DFT results

Calculations on LiYMgSb$_{2}$ (P3m1) with an optimally tuned hybrid (PBE-based) yield a short-range HFX fraction α$_{SR}$ (tuned) of 27.8 % and a spread of the Wannier function used for tuning of 4.16 Å².